compound & space group & system & method & remark & result \\
\hline
reaction AlH3(N(CH3)3)* → AlH2(N(CH3)3)* + H* on Al/Ni-terminated NiAl(110) precovered with 2.4 acac per nm² & - & 1.64 nm² cell, acac: acetylacetonate & harmonic transition-state theory on optB88-vdW//rev-vdW-DF2 & the same calculation in rev-vdW-DF2 missed its lab check on clean surfaces' barriers; may be too fast, as any rise to the separated fragments isn't counted & log10 of the forward rate constant in s⁻¹ at 200 °C 10.8; log10 of the forward rate constant in s⁻¹ at 300 °C 11.3; log10 of the forward rate constant in s⁻¹ at 400 °C 11.6; decadic logarithm of the reactive sticking coefficient at 300 °C in the absence of blocking by the layer 0.0 \\
Ga$_{2}$O$_{3}$ with an amorphous structure & - & O atom (neighbours Ga at 1.87 Å (which has 4 O), Ga at 1.91 Å (4 O), Ga at 1.93 Å (5 O); 2.3 Å from the defect) at an O vacancy (charge +2; the missing O was bonded to 3 Ga; nearest metals Ga at 2.0 Å, Ga at 2.1 Å, Ga at 2.7 Å, Ga at 3.0 Å and Ga at 3.0 Å) & LAK on r²SCAN geometries & such values missed their lab check; a learned potential made the glass & ¹⁷O C_Q 6.19 MHz; η (EFG) 0.21 \\
h-BN & - & boron monovacancy, at the measured lattice, charge -1, spin 1, about D3h symmetry, nucleus: N with 2 B at 1.40 Å, with the most spin, mean of 3 alike & HSE06 & - & p contribution to the site's PAW-sphere spin magnetisation 0.417 electrons \\
bare Mo(110) & - & surface Mo atom (bonded to 10 Mo, and to O of the adsorbate; level with the adsorbate-free surface's top heavy atom; one of 2 alike) beside intact adsorbed acetone, coverage 0.89 per nm² & PBEsol ΔSCF on r²SCAN+rVV10 geometries & - & Mo 3d5/2 XPS peak position on a Fermi-referenced binding-energy scale calibrated with one measured line 227.82 eV; Mo 3d5/2 core-level shift with respect to the substrate line -0.07 eV \\
gaseous Ir(O2CH) & - & name: (formato)iridium & ωB97M-V//ωB97X-D3(BJ) & not checked against measurements; a ground state's spin is unsure & vertical ionisation energy (VIE) 8.66 eV; adiabatic IE 8.04 eV; vertical electron affinity (VEA) 1.28 eV; adiabatic electron affinity including structural rearrangement of the anion 1.90 eV; vertical detachment energy of the rearranged anion 2.31 eV \\
Cl in place of one Al atom in the top plane of the Al/Ir-terminated IrAl(110) surface & - & Cl relaxes off the site & RPBE on rescaled rev-vdW-DF2 geometries & the same calculation in rev-vdW-DF2 missed its lab check on pure metals & E$_{f}$(Cl_Al) vs. HCl(g) − 0.5 H$_{2}$(g) and solid Al 2.29 eV; impurity segregation energy, E(this site) − E(same site type 4.4 Å deep) -5.29 eV \\
Ti(CH3)2Cp adsorbed on Si-terminated C54-TiSi2(111) & - & - & r²SCAN+rVV10//rev-vdW-DF2 & the same calculation in rev-vdW-DF2 missed its lab check; some starts fell apart, so it may be short-lived & formation energy relative to Ti(s), CH$_{4}$(g) and H$_{2}$(g) 6.03 eV \\
a-InGaZnO$_{4}$ obtained at a quenching rate of 3 K ps⁻¹ & - & In atom (with a share of the trapped electrons; neighbours O at 2.10, 2.19, 2.22 and 2.27 Å; nearest metal Ga at 2.71 Å; 1.64 Å from the defect) at an O vacancy holding one H (charge -1; as H on metal; the missing O was bonded to 1 In and 2 Ga; nearest metals Ga at 1.6 Å, In at 1.6 Å, Ga at 2.2 Å, In at 3.1 Å and Ga at 3.6 Å) & LAK ΔSCF on r²SCAN geometries & not checked against measurements; a learned potential made the glass; metals trap two of the electrons, and in HSE06 such forms are almost never as stable as charge +1; without the cell's charged background, about 0.2 eV higher per unit of positive charge & ΔBE(In 3d) relative to the In mean in the defect-free film -0.59 eV \\
Pt & Fm-3m, No. 225 & freestanding 1.13-nm-thick (111)-oriented thin film, 5-atomic-layer-thick film & RPBE on rescaled PBEsol geometries & - & electronic density of states at the Fermi energy, N(E$_{F}$) 2.87 states/(eV atom) \\
a-SiO$_{2}$ with a surface OH coverage of 4.1 per nm² & - & reaction [C2H3O2]* + Hf(MeCp)2Me2 → Me* + [C2H3O2]Hf(MeCp)2Me (Hf(MeCp)2Me2 = dimethylbis(methylcyclopentadienyl)hafnium) at a full inhibitor layer of acetic acid (bound by AcOH + OH* → C2H3O2* + H2O; 3.4 per nm²), A = 1.45 nm², P = 10 Pa & transition-state theory on optB88-vdW//r²SCAN+rVV10 & not checked against measurements; an unconfirmed saddle; one patch of a glass that a learned potential made; the slab has a lower form; with estimated vibrations & Arrhenius activation energy referenced to the adsorbed state at 250 °C 1.38 eV; log10[k(250 °C)/s⁻¹] for the adsorbed precursor state reacting -1.0; log10 of the backward rate constant (s⁻¹) at 250 °C -7.0; decadic logarithm of the reaction probability per incident molecule at 250 °C -9.5 \\
isolated Ge adatom on the clean p(2×2) buckled-dimer Si(100) surface & - & - & transition-state theory on rev-vdW-DF2 with r²SCAN+rVV10's prefactor & the same calculation in r2SCAN+rVV10 missed its lab check on barriers; probably depends on the cell's size & k$_{hop}$ per path along the easiest direction (T = 25 °C) 21000 s⁻¹; k$_{hop}$ per path along the easiest direction (T = 100 °C) 960000 s⁻¹; k$_{hop}$ per path along the easiest direction (T = 250 °C) 7.5e+07 s⁻¹; k$_{hop}$ per path along the easiest direction (T = 400 °C) 8.4e+08 s⁻¹ \\
amorphous oxide with a metal composition of In:Ga:Zn = 1:1:2 & - & Zn atom (bonded to 4 O; 3.49 Å from the defect) at an O vacancy (charge 0; the missing O was bonded to 1 Ga and 2 Zn; nearest metals Ga at 1.5 Å, Zn at 1.6 Å, Zn at 2.0 Å, Zn at 3.5 Å and Zn at 3.6 Å) & LAK on r²SCAN geometries & such values missed their lab check; a learned potential made the glass; the sign means little, as η is near 1 & ⁶⁷Zn NMR quadrupolar coupling parameter C_Q 23.6 MHz \\
baddeleyite (ZrO$_{2}$) & - & oxygen monovacancy, charge -1, spin 1/2, on the O site with 4 Zr at a mean 2.21 Å, about C1 symmetry, nucleus: O with 4 Zr at 2.13 to 2.30 Å, 3.94 Å from the atom with the most spin & DD-PBE0 on HSE06 geometries & - & isotropic ¹⁷O hyperfine constant A$_{iso}$ -2.16 MHz; anisotropic ¹⁷O hyperfine coupling constant b (A∥ = a + 2b) -3.51 MHz; ¹⁷O NQCC -1.33 MHz; ∫(ρ↑ − ρ↓) dV over the atom's Voronoi cell 0.045 electrons \\
near-interface O vacancy with 2 N substituting for 2 adjacent O in model 2 of a-SiO$_{2}$ on a-InGaZnO$_{4}$ & - & in the amorphous InGaZnO$_{4}$, 3.2 Å away from interface 1 & HSE06 & one site in one model; a metastable level; a nearby site is lower; a lower state of another sort isn't counted; includes a wider rearrangement of the stack; this method missed its lab check & (+1/0) charge transition level above the VBM of amorphous InGaZnO$_{4}$ 1.43 eV \\
corundum (Al$_{2}$O$_{3}$) & - & sulfur-on-oxygen substitution, net spin moment: 1 μB for charge +1, 0 μB for charge 0 & r²SCAN & one charge is never the lowest (negative U); from an extrapolated curve; such barriers missed their lab check, and real ones can be far lower & classical hole capture barrier at charge 0 from the configuration coordinate diagram 0.00 eV \\
one Ta atom on free-standing monolayer 1H-MoS2 with a 21.8° tilt boundary of pentagons and heptagons, with Mo-Mo bonds & - & at the transition state for passing through & r²SCAN+rVV10 & - & sheet distortion energy (E$_{dist}$) 3.74 eV \\
orthorhombic HfO$_{2}$ (space group Pbca, antipolar) & - & pinned to the (111) surface mesh of the polar phase at -3% biaxial strain, own lowest-energy film orientation & r²SCAN & not checked against measurements & smallest pseudocubic lattice constant 4.956 Å; intermediate pseudocubic lattice constant 5.010 Å; longest pseudocubic lattice parameter 5.173 Å \\
gas-phase reaction ZnCpCl → ZnCp + Cl & - & - & a collision-limit estimate on r²SCAN-D4//PBE0-D3(BJ) & not checked against measurements & upper-bound log10 k(p→∞) at 200 °C, with k in s⁻¹ -29.6; upper-bound log10 k(p→∞) at 300 °C, with k in s⁻¹ -21.5; upper-bound log10 k(p→∞) at 400 °C, with k in s⁻¹ -15.8 \\
the gas-phase ion-pair formation e⁻ + Cu(N2) → Cu⁻ + N2⁺ + e⁻ & - & - & r²SCAN-D4//ωB97X-D3(BJ) & not checked against measurements & thermochemical threshold at 0 K 14.34 eV \\
amorphous In2O3 & - & In atom (bonded to 5 O at 2.09 to 2.19 Å), defect-free, quenched sample 2 & HSE06 on r²SCAN geometries & such values missed their lab check, which had only other elements; a learned potential made the glass; the sign means little, as η is near 1 & ¹¹⁵In quadrupole coupling C_Q (eQV_zz/h) -154 MHz \\
near-interface arsenic dangling bond (backed by two gallium atoms and one aluminum atom) in a stack of Al$_{2}$O$_{3}$ on arsenic-terminated GaAs(001) & - & 1.0 Å into the GaAs from interface 2, the lower As-terminated (001) face of GaAs against Al2O3, total charge 0, reaction: among the atoms of As• + HF, a step that breaks As-H and Al-F and forms As-H and Al-F & LC-ωPBE & one path at one site in one model; the dangling bond's spin starts on another atom; an end point may not be fully relaxed; not checked against measurements & E$_{FS}$ − E$_{IS}$ 1.30 eV \\
a 5-atom Rh cluster on a free monolayer of MoS2, with one top S in 16 missing & - & unreacted with the surface & rev-vdW-DF2 & the same calculation in r2SCAN+rVV10 missed its lab check & energy of the heaped or upright form less the flat-lying form -0.14 eV \\
adatom-bearing Rh(111) & - & reaction RhCl2(PMe3)* + PMe3(g) → RhCl2(PMe3)2* at the added Rh atom (originally bonded to 3 Rh), lateral cell area of 1.55 nm² & RPBE//r²SCAN+rVV10 & not checked against measurements; a state may be metastable; its electronic state is in doubt; r2SCAN+rVV10's magnetism here may be an artefact & ΔE$_{uptake}$ of the ligand -0.53 eV \\
gaseous Fe(CO)2(NO) & - & name: dicarbonyl(nitrosyl)iron & ωB97M-V//ωB97X-D3(BJ) & spin-contaminated & cation relaxation energy (E$_{relaxed}$ − E$_{neutral}$ geometry) -0.54 eV \\
cleavage of the Ga–O bond in the Ga(OH)$_{2}$(H$_{2}$O)–OSn(OH)$_{3}$ cluster (a model of In, Ga, Zn or Sn oxide, e.g. IGZO or ITO) by aqueous HCl & - & 1 M pre-complexed etchant, +3 explicit H2O, new metal-ligand bond forms first & PBE0-D3(BJ)/SMD//B3LYP-D4 & this method missed its lab check; the vibrations don't confirm a saddle; the metal has fewer neighbors than in many solids, so may react far more easily than its film; the metal may hold too few waters; ωB97M-V's barriers on metals are below measured ones; forms with a further bridge, which can be much lower, were left out & largest free energy barrier at 25 °C measured from the reactants or any preceding minimum 23.0 kJ mol⁻¹; log10 of the per-bond transition state theory rate in s⁻¹ at 25 °C with 1 M preformed etchant complex 8.8 \\
GaN & - & gold-on-gallium substitution, charge state +1, 3 unpaired electrons, free-carrier scattering neglected, defect concentration 1 × 10²⁰ cm⁻³ & HSE06 (partly with r²SCAN force constants) + T-matrix and Boltzmann transport & the same calculation in r2SCAN missed its lab check on dopants that give free carriers; the defect's scattering is probably a little low; leaves out scattering by the defect's spin or reorientation; from a small supercell, whose images affect the defect strongly & κ$_{lat}$ perpendicular to c at 300 K 89.6 W/m·K; κ$_{ph}$(300 K) along c 86.5 W/m·K \\
I_Si in NiSi(010) (Ni/Si-terminated, site depth 3.3 Å) & - & b < a < c setting & r²SCAN+rVV10 on rescaled rev-vdW-DF2 geometries & the same calculation in rev-vdW-DF2 missed its lab check on pure metals & E$_{f}$(I_Si) vs. HI(g) − 0.5 H$_{2}$(g) and solid Si 3.79 eV; impurity segregation energy, E(this site) − E(same site type 5.0 Å deep) -0.08 eV \\
α-AlF$_{3}$(01-12) at its fivefold-coordinated site & - & reaction Al* + pyridine(g) → Al(py)* (py = pyridine) at a top Al atom (originally bonded to 5 F), lateral cell area of 1.92 nm² & RPBE//r²SCAN+rVV10 & not checked against measurements & ΔE$_{uptake}$ of the ligand -1.04 eV \\
O-site F in amorphous Ga-Zn mixed oxide ([Ga]:[Zn] = 5:1) & - & at the oxygen site bound to gallium at 1.80 and 1.83 Å and to zinc at 2.03 Å before defect formation & HISS & a learned potential made the glass; not checked against measurements; one site in one model & incorporation energy of ½F$_{2}$ into the O vacancy (initial charge 0, final charge +1, Fermi energy at the CBM, negative if exothermic) -3.23 eV; incorporation energy of ½F$_{2}$ into the O vacancy (initial charge +2, final charge +1, Fermi energy at the CBM, negative if exothermic) -5.86 eV \\
clean AlN(10-10) surface & - & ordered monolayer of the thiol C12H26S (R-SH → RS* + H*, R = dodecyl, H* on a surface anion), coverage 2.59 molecules nm⁻², 2 per surface cell & BEEF-vdW on rev-vdW-DF2 geometries & not checked against measurements & grafting energy per molecule from the vapour onto the ungrafted surface (favourable when negative) -3.56 eV \\
bare tungsten(110) & - & reaction HfCp(NMe2)3 → C11H22HfN3* + H* (by C-H scission; HfCp(NMe2)3 = (cyclopentadienyl)tris(dimethylamido)hafnium) at a full inhibitor layer of methanesulfonic acid (bound by MeSO3H → CH3SO3* + ½ H2; 6.1 per nm²), less one molecule per cell,, lateral cell area: 1.48 nm² & r²SCAN+rVV10 & the inhibitors move aside, over an unknown barrier & Bader net atomic charge of the reacting C at the saddle point -0.34 e; Bader net atomic charge of the reacting H at the saddle point -0.14 e \\
gas-phase dissociation GeMe2(tBu) → GeMe2 + tBu & - & - & PBE0-D3(BJ)//ωB97X-D3(BJ) & not checked against measurements; a structure keeps a stray imaginary mode & D_0 1.69 eV \\